Calculated properties

compound  case  method  remark  result
Ge(100)-2×1 surface saturated with H–Ge–Ge–SH dimers, all oriented the same way within a row  surface S atom (bonded to H and Ge, and to Hf of the adsorbate; level with the adsorbate-free surface's top heavy atom) beside the adsorbed product of the step S-H* + HfCl4 → S-HfCl3* + HCl, adsorbed at an areal density of 0.78/nm²  r2SCAN ΔSCF on r2SCAN+rVV10 geometries  its lab check passed, but had no case like this; the product may have lower forms  core-level S 2p3/2 binding energy (from the vacuum level of the adsorbate-free surface, calibrated to one measured line) 167.95 eV
cubic (zinc-blende) ZnS(110) with a 1:1 H2S:top-layer Zn ratio, one third of the H2S split to SH + H  surface S atom (bonded to 2 H; donating an H bond to S; 1.9 Å above the adsorbate-free surface's top heavy atom) beside reacted HCl (split into Cl (on Zn) and H (on S)), adsorbed at an areal density of 0.82/nm²  HSE06 ΔSCF on r2SCAN+rVV10 geometries  its lab check passed, but had no case like this; the surface is metastable, as it has a lower form; other products may be lower  core-level S 2p3/2 binding energy (from the vacuum level of the adsorbate-free surface, calibrated to one measured line) 168.03 eV; core-level S 2p3/2 binding-energy shift (relative to the substrate's own line) 1.67 eV
bare TiN(100)  S atom (bonded to C, and to Ti of the surface) of intact adsorbed COS, coverage 0.86 per nm²  r2SCAN ΔSCF on r2SCAN+rVV10 geometries  its lab check passed, but had no case like this  core-level S 2p3/2 binding energy (from the Fermi level, calibrated to one measured line) 161.87 eV